HSE06, on r2SCAN's cells gives rhombohedral K6CdP2Te [R-3m, No. 166] a HSE06 band gap pressure coefficient of 138 meV per GPa and a derivative of the HSE06 energy gap with respect to ln V of -2.28 eV.